HSE06 run on α-quartz silica (space group P3_221), oxygen–silicon divacancy (VO–VSi), charge -1, spin 1/2, about C1 symmetry, nucleus: O with 2 Si at 1.67 Å, part of the defect, 2.77 Å from the atom with the most spin finished: smallest-magnitude principal value of the ¹⁷O hyperfine tensor = 0.66 MHz, ¹⁷O HFC principal value Aii (second largest in magnitude) = 1.20 MHz, principal component of A(¹⁷O) with the largest absolute value = 1.52 MHz, A_iso^core(¹⁷O) = -0.03 MHz
HSE06 run on monoclinic IGZO (space group P2/m), Re at the Ga position (ReGa), Ga and Zn ordered in rows, charge +3, spin 1/2, about Cs symmetry, nucleus: O with 1 Re at 1.87 Å and 3 In at 2.34 to 2.38 Å, 1.87 Å from the atom with the most spin finished: smallest-magnitude principal value of the ¹⁷O hyperfine tensor = 8.59 MHz, ¹⁷O HFC principal value Aii (second largest in magnitude) = 12.8 MHz, principal component of A(¹⁷O) with the largest absolute value = -36.0 MHz, A_iso^core(¹⁷O) = 9.54 MHz
HSE06 run on m-hafnium oxide, interstitial Ni (Ni_{i}), charge +3, spin 1/2, about C1 symmetry, nucleus: O with 4 Hf at 2.15 to 2.34 Å and 1 Ni at 2.42 Å, 2.42 Å from the atom with the most spin finished: smallest-magnitude principal value of the ¹⁷O hyperfine tensor = -13.4 MHz, ¹⁷O HFC principal value Aii (second largest in magnitude) = -13.6 MHz, principal component of A(¹⁷O) with the largest absolute value = -57.9 MHz, A_iso^core(¹⁷O) = 12.0 MHz
HSE06 run on sapphire (alumina), O–O defect pair (O_{i}–O_{i}), charge +1, spin 1/2, about C1 symmetry, nucleus: O with 4 Al at 1.84 to 2.05 Å, 2.25 Å from the atom with the most spin finished: smallest-magnitude principal value of the ¹⁷O hyperfine tensor = -9.01 MHz, ¹⁷O HFC principal value Aii (second largest in magnitude) = -9.20 MHz, principal component of A(¹⁷O) with the largest absolute value = -58.2 MHz, A_iso^core(¹⁷O) = 13.3 MHz
HSE06 run on bixbyite indium oxide, Y at the In position (YIn), charge +1, spin 1/2, on the In site with 6 O at a mean 2.19 Å, about C2 symmetry, nucleus: O with 3 In at 2.15 to 2.26 Å, with the most spin, mean of 2 alike finished: smallest-magnitude principal value of the ¹⁷O hyperfine tensor = 29.7 MHz, ¹⁷O HFC principal value Aii (second largest in magnitude) = 30.5 MHz, principal component of A(¹⁷O) with the largest absolute value = -190 MHz, A_iso^core(¹⁷O) = 64.3 MHz